Calculated properties

Q: What does DFT-LDA give for Sc4As3S (space group Cmmm, orthorhombic) (remark: doubtful: it includes the strain energy of another functional's geometry)?
A: The formation energy from the elements is -1.70 eV/atom.

Q: What does HSE06 hybrid DFT give for LaY4Si2O12 (space group C2/m, monoclinic)?
A: The D(E) averaged from about 0.4 eV below to about 0.4 eV above E_F is 0.393 states/eV per atom.

Q: What does r2SCAN meta-GGA give for Cd4Hg4S7Se (space group P3m1)?
A: The formation energy from the elements is -0.51 eV/atom.

Q: What does DFT (PBEsol) give for Na2HgGeSSe3 (space group Cm, monoclinic)?
A: The Voigt–Reuss–Hill shear modulus is 9.52 GPa, the Young's modulus (Voigt–Reuss–Hill average) is 25.70 GPa, the maximum zone-centre vibrational frequency of the computational cell is 351.9 cm-1, the Poisson's ratio (Voigt–Reuss–Hill average) is 0.349, the polycrystalline P-wave velocity is 2.914 km/s and the transverse acoustic velocity v_T in polycrystalline form is 1.402 km/s.

Task: estimate the DFT (PBEsol) result for CaZn3Ga (space group I4mm) (remark: without LO-TO splitting).
Answer: highest Γ-point phonon frequency 222 cm-1

Task: estimate the rVV10 result for BiSb3STe5 (space group Pm, monoclinic).
Answer: Voigt–Reuss–Hill shear modulus 18.66 GPa, Young's modulus (Voigt–Reuss–Hill average) 46.69 GPa and Poisson's ratio (Voigt–Reuss–Hill average) 0.251

Q: What does OFR2 give for gold mercury lead telluride (Au2HgPbTe4) (space group I-42m, tetragonal)?
A: The volume per atom is 33.4 A^3/atom.

Task: estimate the MACE-MPA-0 (machine-learned potential) result for YInSSe (space group R3m).
Answer: Voigt–Reuss–Hill shear modulus 9.62 GPa, Young's modulus (Voigt–Reuss–Hill average) 25.09 GPa, elastic stiffness c11 66.01 GPa, elastic stiffness c12 19.22 GPa, elastic stiffness c13 9.89 GPa and elastic stiffness c33 19.42 GPa

Task: estimate the r2SCAN+rVV10 result for Ag2HgSiTe4 (space group I-42m, tetragonal).
Answer: formation energy from the elements -0.10 eV/atom

Q: What does PET-OMat-S (machine-learned potential) give for TaRuAs (space group F-43m) (remark: without LO-TO splitting)?
A: The highest Γ-point phonon frequency is 222 cm-1.

Task: estimate the rVV10 result for Ba4SbAs (space group Cmcm).
Answer: D(E) averaged from about 0.4 eV below to about 0.4 eV above E_F 0.689 states/eV per atom

Task: estimate the rVV10 result for FrRb2Ag3Bi2 intermetallic (space group R-3m, rhombohedral).
Answer: volume per atom 36.5 A^3/atom

Task: estimate the HSE06 hybrid DFT result for Rb2ThCl4IBr (space group Cm, monoclinic).
Answer: volume per atom 38.7 A^3/atom

Q: What does r2SCAN meta-GGA give for In3Ga2Al2Sb7 (space group I-4m2)?
A: The min. optical phonon freq. at Γ (imag. as negative) is 31.90 cm-1.

Task: estimate the GW (G0W0 from r2SCAN) result for ZnAl2GeN4 (space group Pm, monoclinic) (lattice parameters set to ZnAl2SnN4 values).
Answer: calculated min. direct gap 2.801 eV

Task: estimate the HSE06 hybrid DFT result for Y3Ru2Au intermetallic (space group P4/mmm, tetragonal).
Answer: volume per atom 20.6 A^3/atom